Q: What does r2SCAN+rVV10 give for the (10-10) surface of Zr6CuBi2 (space group P-62m)?
A: The work function φ is 3.88 eV.

Q: What does r²SCAN give for a (321)-oriented cubic Y12Pd6Al surface (space group Im-3)?
A: The work function φ is 3.26 eV.

Q: What does r²SCAN give for a (102)-oriented tetragonal Mo5B3 surface (space group I4/mcm)?
A: The work function φ is 4.41 eV.

Task: estimate the r²SCAN result for a (0001)-oriented trigonal Y3Cu2Ga surface (space group P-3m1).
Answer: work function φ 2.95 eV

Q: What does r²SCAN give for a (201)-oriented cubic SrAuGa surface (space group P2_13)?
A: The work function φ is 3.32 eV.

Task: estimate the r²SCAN result for a (101)-oriented tetragonal NbAu surface (space group P4/nmm).
Answer: work function φ 4.18 eV

Q: What does r2SCAN+rVV10 give for the (21-32) surface of Cs3O (space group P63/mcm)?
A: The work function φ is 1.71 eV.

Q: What does r²SCAN give for a (111)-oriented tetragonal LaNi2In2 surface (space group P4/nmm) (no spin)?
A: The work function φ is 3.76 eV.

Q: What does r²SCAN give for a (211)-oriented tetragonal VMo2O6 surface (space group P4_2/mnm)?
A: The work function φ is 4.98 eV.

Q: What does r²SCAN give for a (0001)-oriented hexagonal ReIr3 surface (space group P6_3/mmc)?
A: The work function φ is 5.47 eV.

Q: What does r²SCAN give for the (010) surface of Zr2NbC2 (space group C2/m)?
A: The work function φ is 3.73 eV.

Q: What does r²SCAN give for the (120) surface of Y4Ga2O (space group P21/m)?
A: The work function φ is 3.42 eV.

Task: estimate the PBEsol result for a (120)-oriented tetragonal Ti4MoTe4 surface (space group I4/m).
Answer: work function φ 3.64 eV

Task: estimate the r²SCAN result for a (111)-oriented CrB-type ScSi surface (space group Cmcm).
Answer: work function φ 4.10 eV

Q: What does r²SCAN give for a (001)-oriented tetragonal NdCd12 surface (space group I4/mmm)?
A: The work function φ is 3.97 eV.

Q: What does r²SCAN give for a (111)-oriented orthorhombic CaCuGe2 surface (space group Cmcm)?
A: The work function φ is 3.69 eV.

Task: estimate the r²SCAN result for a (130)-oriented orthorhombic Hf3GaN surface (space group Cmcm).
Answer: work function φ 3.98 eV

Task: estimate the r²SCAN result for the (100) surface of Sc2Zr2Co2In5 (space group P2/m).
Answer: work function φ 4.40 eV

Q: What does r²SCAN give for the (112) surface of Cu5GeP (space group P4/mmm)?
A: The work function φ is 4.78 eV.

Task: estimate the r²SCAN result for the (10-13) surface of LaPd2In (space group P63/mmc).
Answer: work function φ 3.30 eV

Task: estimate the r²SCAN result for a (015)-oriented orthorhombic CoNi2 surface (space group Immm).
Answer: work function φ 4.71 eV

Q: What does r²SCAN give for a (20-21)-oriented hexagonal UIr3B2 surface (space group P6/mmm)?
A: The work function φ is 4.22 eV.

Task: estimate the r²SCAN result for the (100) surface of KB6 (space group Pm-3m).
Answer: work function φ 1.74 eV

Q: What does r²SCAN give for a (001)-oriented monoclinic LiHfAu4 surface (space group C2/m)?
A: The work function φ is 3.29 eV.